First-principles data

bare Mo(110) as against amorphous SiO₂ with 4.1 × 10¹⁴ OH/cm², initial uptake of MoCl5 after the inhibitor butylphosphonic acid (100 Pa; a layer with a one-molecule gap in each cell wherever it stays), gas-phase precursor at a pressure of 10 Pa / transition-state theory on rev-vdW-DF2//r2SCAN+rVV10 (no better than guessing on published processes) (remark: this method missed its lab check on sticking probabilities; first steps on ideal surfaces, not a film's selectivity; one patch of a glass that a learned potential made; the limits are for a further step that takes 1 s or no time; the slab has a lower form; this approach missed its lab check on selectivity) / lower limit of log10 of the uptake rate on Mo(110) over that on SiO2 (250 °C): -4.3 / upper limit of log10 of the uptake rate on Mo(110) over that on SiO2 (250 °C): 0.9